Calculated properties

| Formula | Space group | Case | Functional | ¹³C Fermi contact term a [MHz] | Dipolar part of the ¹³C hyperfine interaction, (A∥ − A_iso)/2 [MHz] | Voronoi spin population of the atom [electrons] |
|---|---|---|---|---|---|---|
| C | Fd-3m | W on C's site, charge 0, spin 1, about Td symmetry, nucleus: C with 4 C at 1.53 to 1.55 Å, 4.38 Å from the atom with the most spin, mean of 12 alike | HSE06 | 0.93 | 0.22 | 0.001 |
| β-SiC | - | iron substitutional on silicon (Fe_Si), 3C polytype, charge -1, spin 5/2, about Td symmetry, nucleus: C with 4 Si at 1.87 to 1.89 Å, 4.77 Å from the atom with the most spin, mean of 12 alike | PBEsol on HSE06 geometries | 3.22 | 0.49 | 0.019 |